formula, symmetry, method, remark, energy relative to the composition-weighted average of SrCaRu2Ge2 and SrCaRu2Si2 in their P4mm forms [meV per atom]
ordered Sr0.5Ca0.5RuSi0.5Ge0.5, No. 99, TPSS, doubtful: it includes the strain energy of another functional's geometry, -3.883